DFT results

Q: What does r2SCAN+rVV10 give for Mo2TaTe6 (C2/m, no. 12)?
A: The heat of formation is -0.29 eV/atom.